Simulation summary

formula; space group; system; functional; defect bond length d_Si-C (shortest) [Å]
4H-CSi; P6_3mc; pair made of antisite Si on the C sublattice and a vanadium atom occupying a Si lattice site, 4H polytype, charge +2, Cs symmetry; RPBE at r2SCAN's lattice; 1.770